First-principles data

Calculations on Rb2Au3GeAs (R3m) with r2SCAN+rVV10 yield an E_form of -0.30 eV per atom.
With r2SCAN+rVV10, we obtain for RbYI3 (P6_3/mmc) an E_form of -1.52 eV per atom.
Calculations on NaSr2IO6 (P2_1/c) with DFT (r2SCAN) yield an E_form of -1.99 eV per atom.
With hybrid DFT (HSE06), we obtain for ScAsP4 (P21/m) an E_form of -0.51 eV per atom.